DFT results

According to DD-PBE0 + transition-state theory with r2SCAN prefactors, a-In-Zn-O (In:Zn = 5:1) containing an H_i defect (mean over samples) (remark: a learned potential made the glass; the activation energy is too high, to judge by measurements) has an E$_{a}$ from an Arrhenius fit of the defect diffusivity over 100–400 °C, charge state +1 of 1.17 eV.
At the DD-PBE0 + transition-state theory with r2SCAN prefactors level, an O vacancy in amorphous In-Ga oxide (In:Ga = 2:1) (180-atom sample no. 4) (remark: a learned potential made the glass; not checked against measurements) shows an E$_{a}$ from an Arrhenius fit of the defect diffusivity over 100–400 °C, charge state +2 of 1.49 eV and a log10 D$_{0}$ (cm²/s), q = +2, 100–400 °C of -1.1.
According to HSE06 + transition-state theory with r2SCAN prefactors, a-In-Zn-O (In:Zn = 1:2) containing an H_i defect (156-atom sample no. 5) (remark: a learned potential made the glass; the activation energy is too high, to judge by measurements) has an E$_{a}$ from an Arrhenius fit of the defect diffusivity over 100–400 °C, charge state +1 of 1.32 eV and a log10 D$_{0}$ (cm²/s), q = +1, 100–400 °C of -0.5.
At the r2SCAN + transition-state theory level, a-Ga-Zn-O (Ga:Zn = 5:1) containing an H_i defect (174-atom sample no. 1) (remark: a learned potential made the glass; the activation energy is too high, to judge by measurements) shows an E$_{a}$ from an Arrhenius fit of the defect diffusivity over 100–400 °C, charge state +1 of 1.32 eV and a log10 D$_{0}$ (cm²/s), q = +1, 100–400 °C of -1.7.